Simulation summary

YHfNi4 (F-43m, no. 216) by SevenNet-0 (machine-learned potential) → polycrystalline shear modulus in the Voigt-Reuss-Hill approximation 37.17 GPa, E_Hill 103.2 GPa, highest zone-center phonon frequency of the computed cell 282.2 1/cm, HfNi2–YNi2 mixing energy (Fd-3m endmembers as reference) 48.40 meV per atom, ν_VRH 0.389, aggregate compressional wave velocity V_P 4.609 km s⁻¹
CoPt2Ni3 (C2/m, no. 12) by EAM (force field) → polycrystalline shear modulus in the Voigt-Reuss-Hill approximation 60.10 GPa, E_Hill 163.8 GPa, ν_VRH 0.363, aggregate compressional wave velocity V_P 4.394 km s⁻¹, polycrystalline transverse sound velocity 2.037 km s⁻¹, Debye temperature from elastic constants 298.8 K
ZnSiN2 (P3m1) by GGA-PBEsol → polycrystalline shear modulus in the Voigt-Reuss-Hill approximation 94.31 GPa, E_Hill 241.6 GPa, single-crystal elastic constant C11 319.3 GPa, single-crystal elastic constant C12 125.3 GPa
CaZrO3 (Imma, no. 74) by SevenNet-l3i5 (machine-learned potential) → polycrystalline shear modulus in the Voigt-Reuss-Hill approximation 80.36 GPa, E_Hill 205.1 GPa, highest zone-center phonon frequency of the computed cell 763.6 1/cm, ν_VRH 0.276, aggregate compressional wave velocity V_P 7.691 km s⁻¹, polycrystalline transverse sound velocity 4.276 km s⁻¹; vs experiment: CaZrO3 (Pnma): Young's modulus 180 GPa (ceramic)
ZnSiO3 (C2/m, no. 12) by SevenNet-0 (machine-learned potential) → polycrystalline shear modulus in the Voigt-Reuss-Hill approximation 50.85 GPa, E_Hill 137.6 GPa
SnPbSi4Ge6 (C222, no. 21) by GFN1-xTB (tight binding) → polycrystalline shear modulus in the Voigt-Reuss-Hill approximation 29.94 GPa, E_Hill 78.49 GPa, highest zone-center phonon frequency of the computed cell 320.8 1/cm
MoSiO4 (Cmmm, no. 65) by MACE-MPA-0 (machine-learned potential) → polycrystalline shear modulus in the Voigt-Reuss-Hill approximation 82.39 GPa, E_Hill 220.6 GPa, ν_VRH 0.339
In4AsP2Sb (I-42m, no. 121) by GGA-PBEsol (remark: doubtful) → polycrystalline shear modulus in the Voigt-Reuss-Hill approximation 25.77 GPa, E_Hill 67.09 GPa, single-crystal elastic constant C11 78.85 GPa, single-crystal elastic constant C12 46.05 GPa, single-crystal elastic constant C13 44.39 GPa, single-crystal elastic constant C33 80.20 GPa